Computed values

- TbH3 (space group C2/m): DFT-HSE06 (remark: 4f levels left out) computed Eg 1.91 eV
- BaNi₂Cl₆ (space group P-1, no. 2): r²SCAN+U formation energy -1.63 eV per atom